First-principles data

Compound & Space group & Case & Theory & Remark & Result \\
\hline
cubic Zn$_4$SeS$_3$ & P-43m & nitrogen replacing sulfur, an ordered alloy & r²SCAN & - & unpaired electron number in the q = 0 state 1; unpaired electron number in the q = -1 state 0.0; N site-projected magnetic moment inside the PAW augmentation sphere, defect charge 0 0.23 μB \\
1T-HfS$_2$ & P-3m1 & calcium replacing hafnium & r²SCAN+rVV10 & - & unpaired electron number in the q = -1 state 1; unpaired electron number in the q = -2 state 0.0 \\
monoclinic ScAl$_7$N$_8$ (scandium aluminum nitride) & Cm & argon interstitial defect, an ordered alloy & r²SCAN & the spin is unsure; a lower state may be missing; the guest may have taken a host atom's site & unpaired electron number in the q = +3 state 1; unpaired electron number in the q = +2 state 0.0; Ar site-projected magnetic moment inside the PAW augmentation sphere, defect charge +3 0.00 μB \\
Mg3CdTe4 & P-43m & Al on Mg's site, an ordered alloy & r²SCAN+rVV10 & - & unpaired electron number in the q = +1 state 0.0; unpaired electron number in the q = 0 state 1; unpaired electron number in the q = -1 state 0.0 \\
MgZn3Se4 & P-43m & interstitial C, an ordered alloy & r²SCAN & the spin is unsure; a lower state may be missing & unpaired electron number in the q = +2 state 0.0; unpaired electron number in the q = +1 state 1; unpaired electron number in the q = 0 state 2; unpaired electron number in the q = -1 state 1; C site-projected magnetic moment inside the PAW augmentation sphere, defect charge +1 0.42 μB; C site-projected magnetic moment inside the PAW augmentation sphere, defect charge 0 0.69 μB \\
cubic Sc$_2$O$_3$ & Ia-3 & silicon interstitial defect & r²SCAN & the spin is unsure; a lower state may be missing & unpaired electron number in the q = +1 state 1 \\
cubic CdTe & - & niobium replacing cadmium & r²SCAN+rVV10 & the spin is unsure & unpaired electron number in the q = +2 state 1; unpaired electron number in the q = +1 state 2; unpaired electron number in the q = 0 state 3; Nb site-projected magnetic moment inside the PAW augmentation sphere, defect charge +2 0.81 μB; Nb site-projected magnetic moment inside the PAW augmentation sphere, defect charge +1 1.45 μB; Nb site-projected magnetic moment inside the PAW augmentation sphere, defect charge 0 1.89 μB \\
cubic InAl$_3$P$_4$ (indium aluminum phosphide) & P-43m & hydrogen replacing phosphorus, an ordered alloy & r²SCAN & - & unpaired electron number in the q = +2 state 0.0; unpaired electron number in the q = 0 state 0.0; unpaired electron number in the q = -1 state 1; unpaired electron number in the q = -2 state 0.0; H site-projected magnetic moment inside the PAW augmentation sphere, defect charge -1 -0.01 μB \\
bixbyite La$_2$O$_3$ & - & palladium replacing lanthanum, on the 8a site with 6 O neighbours at a mean 2.45 Å & r²SCAN & the spin is unsure & unpaired electron number in the q = +2 state 1; unpaired electron number in the q = +1 state 0.0; unpaired electron number in the q = 0 state 1; unpaired electron number in the q = -2 state 1; unpaired electron number in the q = -3 state 0.0; Pd site-projected magnetic moment inside the PAW augmentation sphere, defect charge +2 0.30 μB \\
monoclinic YAl$_3$N$_4$ (yttrium aluminum nitride) & Cm & beryllium replacing aluminum, an ordered alloy, on the 2a site with 4 N neighbours at a mean 1.92 Å & r²SCAN & the spin is unsure & unpaired electron number in the q = +2 state 1; unpaired electron number in the q = +1 state 0.0; unpaired electron number in the q = 0 state 1; unpaired electron number in the q = -1 state 0.0 \\
cubic Y$_2$O$_3$ & Ia-3 & gold replacing yttrium, on the 24d site with 6 O neighbours at a mean 2.28 Å & r²SCAN & the spin is unsure & unpaired electron number in the q = -4 state 0.0 \\
Al7BN8 & Cm & Ca on Al's site, an ordered alloy, on the 4b site with 4 N neighbours at a mean 1.90 Å & r²SCAN & - & unpaired electron number in the q = +2 state 1; unpaired electron number in the q = +1 state 0.0 \\
ζ-Nb$_2$O$_5$ & - & cerium replacing niobium & r²SCAN & - & unpaired electron number in the q = +3 state 0.0; unpaired electron number in the q = +2 state 1; unpaired electron number in the q = -1 state 0.0; unpaired electron number in the q = -2 state 1; Ce site-projected magnetic moment inside the PAW augmentation sphere, defect charge +2 0.00 μB; Ce site-projected magnetic moment inside the PAW augmentation sphere, defect charge -2 0.65 μB \\
rhombohedral Pb$_2$ZrTiO$_6$ (lead zirconium titanium oxide) & R3m & platinum interstitial defect & r²SCAN & the spin is unsure; a lower state may be missing & unpaired electron number in the q = +5 state 1; unpaired electron number in the q = +4 state 0.0; unpaired electron number in the q = +3 state 1; unpaired electron number in the q = +2 state 0.0; Pt site-projected magnetic moment inside the PAW augmentation sphere, defect charge +5 0.19 μB; Pt site-projected magnetic moment inside the PAW augmentation sphere, defect charge +3 0.30 μB \\
tetragonal MgZnSe$_2$ (magnesium zinc selenide) & P-4m2 & tungsten replacing zinc, an ordered alloy & r²SCAN+rVV10 & the spin is unsure & unpaired electron number in the q = +2 state 2; unpaired electron number in the q = 0 state 4; unpaired electron number in the q = -1 state 5; W site-projected magnetic moment inside the PAW augmentation sphere, defect charge +2 1.59 μB; W site-projected magnetic moment inside the PAW augmentation sphere, defect charge 0 2.92 μB; W site-projected magnetic moment inside the PAW augmentation sphere, defect charge -1 3.39 μB \\
rhombohedral YOF & R-3m & Cd on Y's site & r²SCAN & - & unpaired electron number in the q = +1 state 0.0; unpaired electron number in the q = 0 state 1; unpaired electron number in the q = -1 state 0.0; unpaired electron number in the q = -3 state 0.0; unpaired electron number in the q = -4 state 1; Cd site-projected magnetic moment inside the PAW augmentation sphere, defect charge 0 0.03 μB \\
cubic InAl$_3$As$_4$ (indium aluminum arsenide) & P-43m & tantalum interstitial defect, an ordered alloy & r²SCAN & the spin is unsure; a lower state may be missing & unpaired electron number in the q = +2 state 3; unpaired electron number in the q = +1 state 2; unpaired electron number in the q = 0 state 1; unpaired electron number in the q = -1 state 0.0; Ta site-projected magnetic moment inside the PAW augmentation sphere, defect charge +2 1.54 μB; Ta site-projected magnetic moment inside the PAW augmentation sphere, defect charge +1 1.03 μB \\
zinc-blende BAs & - & platinum replacing boron & r²SCAN & the spin is unsure & unpaired electron number in the q = +1 state 0.0; unpaired electron number in the q = 0 state 1; unpaired electron number in the q = -1 state 0.0; Pt site-projected magnetic moment inside the PAW augmentation sphere, defect charge 0 0.29 μB \\
Ga3AlP4 & P-43m & Rh on Al's site, an ordered alloy & r²SCAN & the spin is unsure & unpaired electron number in the q = +2 state 0.0 \\
cubic In$_3$AlAs$_4$ (indium aluminum arsenide) & P-43m & rhenium replacing indium, an ordered alloy & r²SCAN+rVV10 & the spin is unsure & unpaired electron number in the q = +2 state 2; unpaired electron number in the q = +1 state 1; unpaired electron number in the q = 0 state 0.0; Re site-projected magnetic moment inside the PAW augmentation sphere, defect charge +2 1.40 μB; Re site-projected magnetic moment inside the PAW augmentation sphere, defect charge +1 0.67 μB \\
rutile MgF2 & P42/mnm & O on F's site & r²SCAN & the spin is unsure & unpaired electron number in the q = +3 state 0.0 \\